formula & symmetry & theory & result \\
\hline
ScZr2InC & P4/mmm & r²SCAN & imaginary part of the dielectric constant due to interband transitions at 0.5 eV 1.4; imaginary part of the dielectric constant due to interband transitions at 0.75 eV 4.0; imaginary part of the dielectric constant due to interband transitions at 1 eV 7.5; imaginary part of the dielectric constant due to interband transitions at 1.25 eV 11; imaginary part of the dielectric constant due to interband transitions at 1.5 eV 11; imaginary part of the dielectric constant due to interband transitions at 2 eV 17 \\
La2MgGa6 & P-3m1 & r²SCAN & imaginary part of the dielectric constant due to interband transitions at 3 eV 18; imaginary part of the dielectric constant due to interband transitions at 5 eV 6.4 \\
Sr$_{2}$Pt$_{5}$Au$_{5}$ & Pmmm, #47 & r²SCAN & imaginary part of the dielectric constant due to interband transitions at 3 eV 11; imaginary part of the dielectric constant due to interband transitions at 5 eV 4.7 \\
RuZn$_{2}$Si & P6$_{3}$/mmc, #194 & r²SCAN & imaginary part of the dielectric constant due to interband transitions at 0.5 eV 15; imaginary part of the dielectric constant due to interband transitions at 0.75 eV 12; imaginary part of the dielectric constant due to interband transitions at 1 eV 10; imaginary part of the dielectric constant due to interband transitions at 1.25 eV 13; imaginary part of the dielectric constant due to interband transitions at 1.5 eV 11; imaginary part of the dielectric constant due to interband transitions at 2 eV 15 \\
ScZrCSe & P6$_{3}$mc, #186 & r²SCAN & imaginary part of the dielectric constant due to interband transitions at 3 eV 10; imaginary part of the dielectric constant due to interband transitions at 5 eV 9.7 \\
NbB$_{2}$ & I4$_{1}$/amd, #141 & r²SCAN & imaginary part of the dielectric constant due to interband transitions at 3 eV 5.7; imaginary part of the dielectric constant due to interband transitions at 5 eV 9.3 \\
DyBe$_{13}$ & Fm-3c, #226 & r²SCAN & imaginary part of the dielectric constant due to interband transitions at 0.5 eV 56; imaginary part of the dielectric constant due to interband transitions at 0.75 eV 19; imaginary part of the dielectric constant due to interband transitions at 1 eV 14; imaginary part of the dielectric constant due to interband transitions at 1.25 eV 14; imaginary part of the dielectric constant due to interband transitions at 1.5 eV 13; imaginary part of the dielectric constant due to interband transitions at 2 eV 17 \\
CaRuB$_{4}$ & Pbam, #55 & r²SCAN & imaginary part of the dielectric constant due to interband transitions at 0.5 eV 11; imaginary part of the dielectric constant due to interband transitions at 0.75 eV 17; imaginary part of the dielectric constant due to interband transitions at 1 eV 14; imaginary part of the dielectric constant due to interband transitions at 1.25 eV 17; imaginary part of the dielectric constant due to interband transitions at 1.5 eV 22; imaginary part of the dielectric constant due to interband transitions at 2 eV 15 \\
Ti$_{4}$TaRh$_{5}$ & P4/mmm, #123 & r²SCAN & imaginary part of the dielectric constant due to interband transitions at 0.5 eV 93; imaginary part of the dielectric constant due to interband transitions at 0.75 eV 47; imaginary part of the dielectric constant due to interband transitions at 1 eV 38; imaginary part of the dielectric constant due to interband transitions at 1.25 eV 32; imaginary part of the dielectric constant due to interband transitions at 1.5 eV 31; imaginary part of the dielectric constant due to interband transitions at 2 eV 22 \\
La$_{2}$CuIn & Fm-3m, #225 & r²SCAN & imaginary part of the dielectric constant due to interband transitions at 3 eV 10; imaginary part of the dielectric constant due to interband transitions at 5 eV 6.2 \\
La4AsPSe2 & P2/m & r2SCAN+rVV10 & imaginary part of the dielectric constant due to interband transitions at 3 eV 4.9; imaginary part of the dielectric constant due to interband transitions at 5 eV 7.9 \\
Zr$_{2}$TiGa & P4/mmm, #123 & r²SCAN & imaginary part of the dielectric constant due to interband transitions at 3 eV 17; imaginary part of the dielectric constant due to interband transitions at 5 eV 8.1 \\
Ca$_{2}$RuGa$_{2}$ & Immm, #71 & r²SCAN & imaginary part of the dielectric constant due to interband transitions at 3 eV 9.7; imaginary part of the dielectric constant due to interband transitions at 5 eV 4.1 \\
Y2Pt9Ge & P4/mmm & r²SCAN & imaginary part of the dielectric constant due to interband transitions at 3 eV 19; imaginary part of the dielectric constant due to interband transitions at 5 eV 9.3 \\
Mg5Au2 & Ibam & r²SCAN & imaginary part of the dielectric constant due to interband transitions at 3 eV 5.5; imaginary part of the dielectric constant due to interband transitions at 5 eV 2.5 \\
In$_{3}$Ga$_{5}$ & P4/mmm, #123 & r²SCAN & imaginary part of the dielectric constant due to interband transitions at 0.5 eV 207; imaginary part of the dielectric constant due to interband transitions at 0.75 eV 125; imaginary part of the dielectric constant due to interband transitions at 1 eV 70; imaginary part of the dielectric constant due to interband transitions at 1.25 eV 50; imaginary part of the dielectric constant due to interband transitions at 1.5 eV 31; imaginary part of the dielectric constant due to interband transitions at 2 eV 12 \\
MgRhSn & F-43m, #216 & r²SCAN & imaginary part of the dielectric constant due to interband transitions at 3 eV 7.9; imaginary part of the dielectric constant due to interband transitions at 5 eV 4.3 \\
LaCu$_{9}$Si$_{4}$ & I4/mcm, #140 & r²SCAN & imaginary part of the dielectric constant due to interband transitions at 0.5 eV 50; imaginary part of the dielectric constant due to interband transitions at 0.75 eV 48; imaginary part of the dielectric constant due to interband transitions at 1 eV 36; imaginary part of the dielectric constant due to interband transitions at 1.25 eV 30; imaginary part of the dielectric constant due to interband transitions at 1.5 eV 28; imaginary part of the dielectric constant due to interband transitions at 2 eV 29 \\
La2Ni4Ge3Si & P-4m2 & r²SCAN & imaginary part of the dielectric constant due to interband transitions at 0.5 eV 66; imaginary part of the dielectric constant due to interband transitions at 0.75 eV 37; imaginary part of the dielectric constant due to interband transitions at 1 eV 26; imaginary part of the dielectric constant due to interband transitions at 1.25 eV 20; imaginary part of the dielectric constant due to interband transitions at 1.5 eV 14; imaginary part of the dielectric constant due to interband transitions at 2 eV 12 \\
MgZr$_{3}$Mn$_{2}$ & P4/mmm, #123 & r²SCAN & imaginary part of the dielectric constant due to interband transitions at 0.5 eV 45; imaginary part of the dielectric constant due to interband transitions at 0.75 eV 38; imaginary part of the dielectric constant due to interband transitions at 1 eV 30; imaginary part of the dielectric constant due to interband transitions at 1.25 eV 27; imaginary part of the dielectric constant due to interband transitions at 1.5 eV 28; imaginary part of the dielectric constant due to interband transitions at 2 eV 19 \\
ScPd$_{5}$ & Cmmm, #65 & r²SCAN & imaginary part of the dielectric constant due to interband transitions at 3 eV 16; imaginary part of the dielectric constant due to interband transitions at 5 eV 7.0 \\
Sc3Zn2Al & P4/mmm & r²SCAN & imaginary part of the dielectric constant due to interband transitions at 3 eV 13; imaginary part of the dielectric constant due to interband transitions at 5 eV 6.9 \\
Sc$_{4}$PtGa$_{3}$ & Pmm2, #25 & r²SCAN & imaginary part of the dielectric constant due to interband transitions at 3 eV 11; imaginary part of the dielectric constant due to interband transitions at 5 eV 9.4 \\
ThFe$_{5}$ & P6/mmm, #191 & r²SCAN & imaginary part of the dielectric constant due to interband transitions at 0.5 eV 54; imaginary part of the dielectric constant due to interband transitions at 0.75 eV 36; imaginary part of the dielectric constant due to interband transitions at 1 eV 39; imaginary part of the dielectric constant due to interband transitions at 1.25 eV 36; imaginary part of the dielectric constant due to interband transitions at 1.5 eV 31; imaginary part of the dielectric constant due to interband transitions at 2 eV 26 \\